Compound	Symmetry	System	Functional	Remark	Result
bixbyite yttria	-	fluorine at the oxygen position next to hafnium at the yttrium position, charge -1, spin 1/2, on the Y site with 6 O at a mean 2.28 Å, about C1 symmetry, nucleus: O with 4 Y at 2.22 to 2.30 Å, 4.07 Å from the atom with the most spin	DD-PBE0 on HSE06 geometries	-	isotropic ¹⁷O hyperfine coupling a -17.8 MHz; axial ¹⁷O hyperfine coupling b (A∥ = a + 2b) -3.88 MHz; quadrupole coupling eQVzz/h of ¹⁷O 0.94 MHz; net spin on the atom (in its Voronoi cell) 0.071 electrons
HfZrO4	Pc	Si on Hf's site next to W on Hf's site, polar orthorhombic phase, Hf and Zr in alternate (001) planes, charge 0, spin 1, about C1 symmetry, nucleus: O with 1 W at 1.97 Å and 2 Zr at 2.01 to 2.11 Å, 1.97 Å from the atom with the most spin	r2SCAN on HSE06 geometries	in a test radical the isotropic part was over 25% off the all-electron value	isotropic ¹⁷O hyperfine coupling a -1.42 MHz; axial ¹⁷O hyperfine coupling b (A∥ = a + 2b) -2.62 MHz
α-aluminum oxide	R-3c	fluorine at the oxygen position next to magnesium at the aluminum position, charge +1, spin 1/2, about C1 symmetry, nucleus: O with 4 Al at 1.87 to 2.03 Å, 2.49 Å from the atom with the most spin	DFT-HSE06	HSE06, which gave the structure, may spread the hole too far	isotropic ¹⁷O hyperfine coupling a -17.0 MHz; axial ¹⁷O hyperfine coupling b (A∥ = a + 2b) -25.6 MHz; quadrupole coupling eQVzz/h of ¹⁷O -1.10 MHz; field-gradient asymmetry η 0.84; net spin on the atom (in its Voronoi cell) 0.148 electrons; net s spin on the atom (in its PAW sphere) 0.003 electrons
ferroelectric orthorhombic hafnia	-	titanium at the hafnium position next to zirconium at the hafnium position, charge +1, spin 1/2, about C1 symmetry, nucleus: O with 2 Hf at 2.14 to 2.26 Å, 1 Ti at 2.15 Å and 1 O at 2.30 Å, with the most spin	r2SCAN on HSE06 geometries	a lower, rearranged state exists; the electron may be partly the host's own; in a test radical the isotropic part was over 25% off the all-electron value	isotropic ¹⁷O hyperfine coupling a -84.7 MHz; axial ¹⁷O hyperfine coupling b (A∥ = a + 2b) -88.6 MHz
anatase (titania)	-	chromium at the titanium position, charge +1, spin 1/2, about Cs symmetry, nucleus: O with 3 Ti at 1.92 to 2.00 Å, 4.1 Å from the atom with the most spin, mean of 2 alike	DD-PBE0 on HSE06 geometries	-	isotropic ¹⁷O hyperfine coupling a 0.47 MHz; axial ¹⁷O hyperfine coupling b (A∥ = a + 2b) 0.36 MHz; quadrupole coupling eQVzz/h of ¹⁷O -1.13 MHz; net spin on the atom (in its Voronoi cell) -0.003 electrons
zincite (zinc(II) oxide)	-	silver at the zinc position next to the oxygen vacancy, charge +2, spin 1/2, about Cs symmetry, nucleus: O with 4 Zn at 1.96 to 1.97 Å, 5.19 Å from the atom with the most spin	DD-PBE0 on HSE06 geometries	-	isotropic ¹⁷O hyperfine coupling a -2.09 MHz; axial ¹⁷O hyperfine coupling b (A∥ = a + 2b) -2.00 MHz; quadrupole coupling eQVzz/h of ¹⁷O -0.64 MHz; net spin on the atom (in its Voronoi cell) 0.011 electrons
monoclinic zirconium dioxide	P21/c	aluminum at the zirconium position next to fluorine at the oxygen position, charge +1, spin 1/2, on the O site with 3 Zr at a mean 2.09 Å, about C1 symmetry, nucleus: O with 3 Zr at 2.05 to 2.17 Å, 2.74 Å from the atom with the most spin	DFT-HSE06	a lower, rearranged state exists	isotropic ¹⁷O hyperfine coupling a -6.92 MHz; axial ¹⁷O hyperfine coupling b (A∥ = a + 2b) -8.06 MHz; quadrupole coupling eQVzz/h of ¹⁷O -0.53 MHz; field-gradient asymmetry η 0.82; net spin on the atom (in its Voronoi cell) 0.046 electrons; net s spin on the atom (in its PAW sphere) 0.001 electrons
beta-Ga2O3	C2/m	Li on Ga's site next to S on O's site, charge -1, spin 1/2, on the Ga site with 4 O at a mean 1.84 Å and the O site with 3 Ga at a mean 1.91 Å, about Cs symmetry, nucleus: O with 4 Ga at 1.87 to 2.09 Å, 3.03 Å from the atom with the most spin, mean of 2 alike	PBEsol on HSE06 geometries	this charge is never the stable one	isotropic ¹⁷O hyperfine coupling a -5.33 MHz; axial ¹⁷O hyperfine coupling b (A∥ = a + 2b) -4.24 MHz; quadrupole coupling eQVzz/h of ¹⁷O -2.51 MHz; net spin on the atom (in its Voronoi cell) 0.027 electrons
α-quartz SiO2	P3221	Hf on Si's site next to N on O's site, charge +1, spin 1, about C1 symmetry, nucleus: O with 1 Si at 1.61 Å and 1 Hf at 1.88 Å, 2.86 Å from the atom with the most spin	DFT-HSE06	-	isotropic ¹⁷O hyperfine coupling a -1.87 MHz; axial ¹⁷O hyperfine coupling b (A∥ = a + 2b) -1.58 MHz; quadrupole coupling eQVzz/h of ¹⁷O -2.67 MHz; field-gradient asymmetry η 0.44; net spin on the atom (in its Voronoi cell) 0.017 electrons; net s spin on the atom (in its PAW sphere) 0.001 electrons
rutile germania	P42/mnm	ruthenium at the germanium position, charge 0, spin 1, about D2h symmetry, nucleus: O with 2 Ge at 1.86 to 1.90 Å and 1 Ru at 1.95 Å, 1.95 Å from the atom with the most spin, mean of 4 alike	DFT-HSE06	-	isotropic ¹⁷O hyperfine coupling a -3.28 MHz; axial ¹⁷O hyperfine coupling b (A∥ = a + 2b) -7.21 MHz; quadrupole coupling eQVzz/h of ¹⁷O 6.54 MHz; field-gradient asymmetry η 0.27; net spin on the atom (in its Voronoi cell) 0.075 electrons; net s spin on the atom (in its PAW sphere) 0.001 electrons
hafnium orthosilicate	I41/amd	silicon on the hafnium site next to the oxygen vacancy, charge -1, spin 1/2, about C1 symmetry, nucleus: O with 2 Si at 1.67 to 1.76 Å and 1 Hf at 2.23 Å, 1.76 Å from the atom with the most spin	r2SCAN on HSE06 geometries	in a test radical the isotropic part was over 25% off the all-electron value	isotropic ¹⁷O hyperfine coupling a -13.6 MHz; axial ¹⁷O hyperfine coupling b (A∥ = a + 2b) -4.76 MHz
rock salt magnesia	-	gold at the magnesium position, charge 0, spin 1/2, about D4h symmetry, nucleus: O with 5 Mg at 1.93 to 2.10 Å and 1 Au at 2.36 Å, 2.36 Å from the atom with the most spin, mean of 2 alike	PBEsol on HSE06 geometries	-	isotropic ¹⁷O hyperfine coupling a 6.26 MHz; axial ¹⁷O hyperfine coupling b (A∥ = a + 2b) 0.62 MHz; quadrupole coupling eQVzz/h of ¹⁷O -0.05 MHz; net spin on the atom (in its Voronoi cell) -0.009 electrons